Relaxed structures from a DFT study of Zr(C2H4)Br3 adsorbed on Al-terminated D023-ZrAl3(110)

They can include metastable forms and reference structures, such as a clean host or a free molecule. Learned potentials proposed many of the starting structures, and made any amorphous part.

A slab (Al66Br3C2H4Zr19), relaxed in rev-vdW-DF2 with the first 48 atoms held:
94
Lattice="12.1265 0 0 -0.2084 12.1247 0 0 0 25" pbc="T T F"
Al 6.063 0 6
Al 0.993 1.01 6
Al 8.05 2.021 6
Al 2.979 3.031 6
Al 10.036 4.042 6
Al 4.966 5.052 6
Al -0.104 6.062 6
Al 6.952 7.073 6
Al 1.882 8.083 6
Al 8.938 9.094 6
Al 3.869 10.104 6
Al 10.925 11.114 6
Al 3.529 0.505 7.417
Zr 10.662 1.439 7.417
Zr 5.437 2.602 7.417
Al 0.444 3.537 7.417
Al 7.502 4.546 7.417
Zr 2.508 5.481 7.417
Zr 9.41 6.644 7.417
Al 4.416 7.579 7.417
Al 11.474 8.588 7.417
Zr 6.481 9.523 7.417
Zr 1.256 10.685 7.417
Al 8.389 11.62 7.417
Al 6.063 0 8.834
Al 0.993 1.01 8.834
Al 8.05 2.021 8.834
Al 2.979 3.031 8.834
Al 10.036 4.042 8.834
Al 4.966 5.052 8.834
Al -0.104 6.062 8.834
Al 6.952 7.073 8.834
Al 1.882 8.083 8.834
Al 8.938 9.094 8.834
Al 3.869 10.104 8.834
Al 10.925 11.114 8.834
Zr 3.451 0.581 10.25
Al 10.584 1.516 10.25
Al 5.515 2.525 10.25
Zr 0.522 3.46 10.25
Zr 7.423 4.623 10.25
Al 2.43 5.558 10.25
Al 9.488 6.567 10.25
Zr 4.495 7.502 10.25
Zr 11.396 8.665 10.25
Al 6.403 9.599 10.25
Al 1.334 10.608 10.25
Zr 8.467 11.543 10.25
Al 8.05 2.018 11.577
Al 10.032 4.042 11.617
Al 12.018 6.062 11.57
Al 1.882 8.083 11.578
Al 3.868 10.1 11.581
Al 5.862 12.11 11.554
Al 1.001 1.024 11.695
Al 2.983 3.032 11.682
Al 4.988 5.065 11.72
Al 6.948 7.055 11.725
Al 8.953 9.107 11.736
Al 10.907 11.107 11.703
Zr 5.461 2.57 13.034
Zr 2.499 5.5 13.037
Zr 6.461 9.51 13.034
Zr 1.261 10.676 13.03
Zr 10.643 1.455 13.102
Zr 9.423 6.63 13.053
Al 8.439 11.525 13.301
Al 3.466 0.561 13.393
Al 0.516 3.488 13.38
Al 7.483 4.564 13.421
Al 4.484 7.498 13.424
Al 11.366 8.686 13.391
Al -0.093 6.103 14.212
Al 1.874 8.096 14.229
Al 3.856 10.087 14.224
Al 5.824 12.074 14.194
Al 7.989 1.977 14.294
Al 10.074 4.078 14.379
Al 1.039 0.989 14.548
Al 3.014 3.051 14.454
Al 4.995 5.04 14.534
Al 6.949 7.026 14.538
Al 11.013 11.167 14.59
Al 8.89 9.046 14.708
Zr 10.454 1.343 16.115
C 9.252 9.957 16.506
C 10.388 10.989 16.602
H 8.283 10.443 16.706
Br 7.934 1.234 16.885
Br 10.39 3.928 16.942
H 11.335 10.503 16.902
Br 0.83 1.281 17.096
H 9.383 9.158 17.258
H 10.212 11.678 17.48

A slab (Al66Br3C2H4Zr19), relaxed in rev-vdW-DF2 with the first 48 atoms held:
94
Lattice="12.1265 0 0 -0.2084 12.1247 0 0 0 25" pbc="T T F"
Al 6.063 0 6
Al 0.993 1.01 6
Al 8.05 2.021 6
Al 2.979 3.031 6
Al 10.036 4.042 6
Al 4.966 5.052 6
Al -0.104 6.062 6
Al 6.952 7.073 6
Al 1.882 8.083 6
Al 8.938 9.094 6
Al 3.869 10.104 6
Al 10.925 11.114 6
Al 3.529 0.505 7.417
Zr 10.662 1.439 7.417
Zr 5.437 2.602 7.417
Al 0.444 3.537 7.417
Al 7.502 4.546 7.417
Zr 2.508 5.481 7.417
Zr 9.41 6.644 7.417
Al 4.416 7.579 7.417
Al 11.474 8.588 7.417
Zr 6.481 9.523 7.417
Zr 1.256 10.685 7.417
Al 8.389 11.62 7.417
Al 6.063 0 8.834
Al 0.993 1.01 8.834
Al 8.05 2.021 8.834
Al 2.979 3.031 8.834
Al 10.036 4.042 8.834
Al 4.966 5.052 8.834
Al -0.104 6.062 8.834
Al 6.952 7.073 8.834
Al 1.882 8.083 8.834
Al 8.938 9.094 8.834
Al 3.869 10.104 8.834
Al 10.925 11.114 8.834
Zr 3.451 0.581 10.25
Al 10.584 1.516 10.25
Al 5.515 2.525 10.25
Zr 0.522 3.46 10.25
Zr 7.423 4.623 10.25
Al 2.43 5.558 10.25
Al 9.488 6.567 10.25
Zr 4.495 7.502 10.25
Zr 11.396 8.665 10.25
Al 6.403 9.599 10.25
Al 1.334 10.608 10.25
Zr 8.467 11.543 10.25
Al 12.021 6.056 11.547
Al 6.07 0.002 11.561
Al 8.049 2.025 11.587
Al 10.03 4.042 11.582
Al 1.876 8.081 11.593
Al 3.874 10.113 11.625
Al 0.997 1.011 11.71
Al 2.953 3.018 11.735
Al 4.966 5.051 11.684
Al 6.948 7.073 11.693
Al 8.945 9.11 11.708
Al 10.912 11.099 11.72
Zr 10.645 1.454 13.042
Zr 5.423 2.626 13.044
Zr 2.502 5.5 13.004
Zr 9.392 6.648 13.048
Zr 6.478 9.542 13.044
Zr 1.267 10.668 13.043
Al 4.449 7.554 13.201
Al 0.549 3.456 13.434
Al 7.413 4.628 13.421
Al 11.407 8.645 13.411
Al 8.452 11.565 13.41
Al 3.446 0.592 13.485
Al 6.068 0.033 14.198
Al 8.027 2.039 14.236
Al 10.023 4.046 14.23
Al 12.003 6.028 14.174
Al 1.835 8.078 14.295
Al 3.851 10.105 14.391
Al 0.975 0.994 14.521
Al 8.954 9.12 14.519
Al 10.92 11.108 14.529
Al 4.942 5.004 14.602
Al 6.978 7.087 14.604
Al 2.967 3.024 14.787
Zr 4.346 7.314 16.016
C 3.187 3.872 16.641
C 4.335 4.892 16.684
H 2.222 4.376 16.815
Br 1.797 7.344 16.867
Br 4.301 9.956 16.89
H 5.284 4.399 16.965
Br 6.768 7.208 17.186
H 3.315 3.1 17.419
H 4.178 5.608 17.539

A slab (Al66Br3C2H4Zr19), relaxed in rev-vdW-DF2 with the first 48 atoms held:
94
Lattice="12.1265 0 0 -0.2084 12.1247 0 0 0 25" pbc="T T F"
Al 6.063 0 6
Al 0.993 1.01 6
Al 8.05 2.021 6
Al 2.979 3.031 6
Al 10.036 4.042 6
Al 4.966 5.052 6
Al -0.104 6.062 6
Al 6.952 7.073 6
Al 1.882 8.083 6
Al 8.938 9.094 6
Al 3.869 10.104 6
Al 10.925 11.114 6
Al 3.529 0.505 7.417
Zr 10.662 1.439 7.417
Zr 5.437 2.602 7.417
Al 0.444 3.537 7.417
Al 7.502 4.546 7.417
Zr 2.508 5.481 7.417
Zr 9.41 6.644 7.417
Al 4.416 7.579 7.417
Al 11.474 8.588 7.417
Zr 6.481 9.523 7.417
Zr 1.256 10.685 7.417
Al 8.389 11.62 7.417
Al 6.063 0 8.834
Al 0.993 1.01 8.834
Al 8.05 2.021 8.834
Al 2.979 3.031 8.834
Al 10.036 4.042 8.834
Al 4.966 5.052 8.834
Al -0.104 6.062 8.834
Al 6.952 7.073 8.834
Al 1.882 8.083 8.834
Al 8.938 9.094 8.834
Al 3.869 10.104 8.834
Al 10.925 11.114 8.834
Zr 3.451 0.581 10.25
Al 10.584 1.516 10.25
Al 5.515 2.525 10.25
Zr 0.522 3.46 10.25
Zr 7.423 4.623 10.25
Al 2.43 5.558 10.25
Al 9.488 6.567 10.25
Zr 4.495 7.502 10.25
Zr 11.396 8.665 10.25
Al 6.403 9.599 10.25
Al 1.334 10.608 10.25
Zr 8.467 11.543 10.25
Al 6.064 0.003 11.566
Al 8.051 2.023 11.614
Al 10.034 4.044 11.576
Al -0.088 6.054 11.557
Al 1.888 8.083 11.582
Al 3.868 10.106 11.581
Al 0.999 1.032 11.711
Al 2.973 3.013 11.733
Al 4.981 5.058 11.725
Al 6.938 7.051 11.719
Al 8.938 9.094 11.682
Al 10.913 11.109 11.698
Zr 5.466 2.586 13.035
Zr 9.443 6.628 13.025
Zr 6.46 9.529 13.039
Zr 1.266 10.686 13.04
Zr 10.638 1.465 13.101
Zr 2.519 5.489 13.053
Al 3.452 0.596 13.335
Al 0.548 3.476 13.33
Al 7.487 4.565 13.405
Al 4.497 7.505 13.429
Al 11.415 8.657 13.398
Al 8.436 11.551 13.369
Al -0.062 6.096 14.195
Al 1.896 8.095 14.226
Al 3.858 10.103 14.236
Al 5.817 12.112 14.209
Al 10.062 4.117 14.301
Al 8.015 1.971 14.377
Al 5.022 5.049 14.541
Al 6.968 7.039 14.531
Al 8.918 9.061 14.454
Al 0.951 0.904 14.595
Al 10.942 11.081 14.559
Al 3.08 3.064 14.689
Zr 10.755 1.684 16.112
C 0.959 1.871 16.506
C 2.457 2.227 16.452
H 0.451 2.872 16.525
H 3.073 1.327 16.618
Br 8.139 1.546 16.913
Br 10.386 4.258 16.875
Br 10.648 11.287 17.092
H 2.708 2.939 17.262
H 0.695 1.348 17.458

A slab (Al66Br3C2H4Zr19), relaxed in rev-vdW-DF2 with the first 48 atoms held:
94
Lattice="12.1265 0 0 -0.2084 12.1247 0 0 0 25" pbc="T T F"
Al 6.063 0 6
Al 0.993 1.01 6
Al 8.05 2.021 6
Al 2.979 3.031 6
Al 10.036 4.042 6
Al 4.966 5.052 6
Al -0.104 6.062 6
Al 6.952 7.073 6
Al 1.882 8.083 6
Al 8.938 9.094 6
Al 3.869 10.104 6
Al 10.925 11.114 6
Al 3.529 0.505 7.417
Zr 10.662 1.439 7.417
Zr 5.437 2.602 7.417
Al 0.444 3.537 7.417
Al 7.502 4.546 7.417
Zr 2.508 5.481 7.417
Zr 9.41 6.644 7.417
Al 4.416 7.579 7.417
Al 11.474 8.588 7.417
Zr 6.481 9.523 7.417
Zr 1.256 10.685 7.417
Al 8.389 11.62 7.417
Al 6.063 0 8.834
Al 0.993 1.01 8.834
Al 8.05 2.021 8.834
Al 2.979 3.031 8.834
Al 10.036 4.042 8.834
Al 4.966 5.052 8.834
Al -0.104 6.062 8.834
Al 6.952 7.073 8.834
Al 1.882 8.083 8.834
Al 8.938 9.094 8.834
Al 3.869 10.104 8.834
Al 10.925 11.114 8.834
Zr 3.451 0.581 10.25
Al 10.584 1.516 10.25
Al 5.515 2.525 10.25
Zr 0.522 3.46 10.25
Zr 7.423 4.623 10.25
Al 2.43 5.558 10.25
Al 9.488 6.567 10.25
Zr 4.495 7.502 10.25
Zr 11.396 8.665 10.25
Al 6.403 9.599 10.25
Al 1.334 10.608 10.25
Zr 8.467 11.543 10.25
Al 5.859 12.12 11.549
Al 10.032 4.035 11.597
Al -0.097 6.058 11.56
Al 1.885 8.086 11.581
Al 3.865 10.1 11.579
Al 1.001 1.029 11.71
Al 8.055 2.018 11.653
Al 2.983 3.033 11.685
Al 4.991 5.065 11.72
Al 6.939 7.049 11.719
Al 8.933 9.087 11.671
Al 10.908 11.108 11.7
Zr 5.451 2.579 13.032
Zr 2.515 5.502 13.035
Zr 9.435 6.622 13.032
Zr 6.462 9.521 13.037
Zr 1.262 10.686 13.037
Zr 10.644 1.452 13.076
Al 3.423 0.588 13.439
Al 0.524 3.47 13.383
Al 7.493 4.554 13.391
Al 4.494 7.505 13.438
Al 11.401 8.671 13.394
Al 8.43 11.572 13.389
Al -0.07 6.091 14.194
Al 1.882 8.099 14.23
Al 3.847 10.101 14.227
Al 5.796 12.09 14.168
Al 10.091 4.075 14.34
Al 8.902 9.054 14.441
Al 7.979 2.01 14.482
Al 3.012 3.069 14.465
Al 5.016 5.044 14.539
Al 6.964 7.025 14.542
Al 0.969 1.004 14.614
Al 10.974 11.129 14.553
Zr 10.176 1.523 16.253
H 6.825 1.418 16.475
C 7.748 1.98 16.682
H 7.5 3.041 16.829
Br 10.295 4.149 16.896
Br 10.295 10.968 16.94
Br 0.722 1.587 17.064
C 8.55 1.355 17.764
H 8.234 0.352 18.066
H 8.785 1.992 18.627

A slab (Al66Br3C2H4Zr19), relaxed in rev-vdW-DF2 with the first 48 atoms held:
94
Lattice="12.1265 0 0 -0.2084 12.1247 0 0 0 25" pbc="T T F"
Al 6.063 0 6
Al 0.993 1.01 6
Al 8.05 2.021 6
Al 2.979 3.031 6
Al 10.036 4.042 6
Al 4.966 5.052 6
Al -0.104 6.062 6
Al 6.952 7.073 6
Al 1.882 8.083 6
Al 8.938 9.094 6
Al 3.869 10.104 6
Al 10.925 11.114 6
Al 3.529 0.505 7.417
Zr 10.662 1.439 7.417
Zr 5.437 2.602 7.417
Al 0.444 3.537 7.417
Al 7.502 4.546 7.417
Zr 2.508 5.481 7.417
Zr 9.41 6.644 7.417
Al 4.416 7.579 7.417
Al 11.474 8.588 7.417
Zr 6.481 9.523 7.417
Zr 1.256 10.685 7.417
Al 8.389 11.62 7.417
Al 6.063 0 8.834
Al 0.993 1.01 8.834
Al 8.05 2.021 8.834
Al 2.979 3.031 8.834
Al 10.036 4.042 8.834
Al 4.966 5.052 8.834
Al -0.104 6.062 8.834
Al 6.952 7.073 8.834
Al 1.882 8.083 8.834
Al 8.938 9.094 8.834
Al 3.869 10.104 8.834
Al 10.925 11.114 8.834
Zr 3.451 0.581 10.25
Al 10.584 1.516 10.25
Al 5.515 2.525 10.25
Zr 0.522 3.46 10.25
Zr 7.423 4.623 10.25
Al 2.43 5.558 10.25
Al 9.488 6.567 10.25
Zr 4.495 7.502 10.25
Zr 11.396 8.665 10.25
Al 6.403 9.599 10.25
Al 1.334 10.608 10.25
Zr 8.467 11.543 10.25
Al 6.058 0 11.59
Al 8.054 2.013 11.586
Al 10.031 4.049 11.563
Al -0.103 6.065 11.578
Al 1.875 8.081 11.572
Al 0.986 1.003 11.664
Al 2.97 3.017 11.691
Al 4.986 5.068 11.716
Al 6.954 7.083 11.684
Al 8.951 9.113 11.715
Al 3.864 10.118 11.672
Al 10.901 11.1 11.712
Zr 10.649 1.461 13.028
Zr 2.504 5.49 13.044
Zr 9.425 6.642 13.038
Zr 6.477 9.542 13.023
Zr 1.241 10.662 13.023
Zr 5.458 2.581 13.088
Al 3.471 0.519 13.289
Al 0.523 3.462 13.398
Al 7.437 4.628 13.393
Al 4.471 7.544 13.444
Al 11.393 8.656 13.424
Al 8.427 11.595 13.385
Al 10.068 4.067 14.201
Al -0.088 6.063 14.229
Al 1.871 8.076 14.22
Al 8.114 2.057 14.315
Al 5.852 12.081 14.34
Al 0.978 0.965 14.425
Al 2.976 3.062 14.511
Al 6.965 7.114 14.465
Al 8.929 9.136 14.541
Al 3.824 10.086 14.489
Al 10.895 11.114 14.538
Al 4.934 5.036 14.617
Zr 5.528 2.175 16.075
C 4.179 10.862 16.358
C 5.353 11.848 16.432
H 6.299 11.309 16.631
H 3.234 11.367 16.615
Br 8.052 2.016 16.914
Br 2.989 2.152 16.95
Br 5.531 4.737 17.076
H 4.32 10.028 17.069
H 5.469 0.364 17.363
